First-principles data

| compound | symmetry | case | functional | thermoelectric power from the band structure alone for 10¹⁹ electrons/cm³ at 600 K [uV/K] | transport effective mass at an electron density of 10¹⁹ cm⁻³ and 600 K [m₀] | Nv*K* for 10¹⁹ electrons/cm³ at T = 600 K | maximum n-type power factor at 600 K (τ = 10 fs) [μW/(cm K²)] | doping-optimised n-type power factor along the most favourable axis at 600 K for a 10 fs scattering time [μW/(cm K²)] | n-type PF_best/PF_worst at 600 K and the optimal doping for the best axis |
|---|---|---|---|---|---|---|---|---|---|
| tetragonal BiGa₂S₄ | P4/nnc | temperature: 600, bands: hse06, doping: 19 | Boltzmann transport at a constant relaxation time (r2SCAN's bands fitted to HSE06's, without spin-orbit coupling) | -572 | 3.57 | 1.3 | 21.5 | 29.6 | 1.7 |
| monoclinic As₂Te₃ | - | temperature: 600, bands: hse06, doping: 19 | Boltzmann transport at a constant relaxation time (r2SCAN's bands fitted to HSE06's, with spin-orbit coupling) | -305 | 0.20 | 4.3 | 27.5 | 37.5 | 2.7 |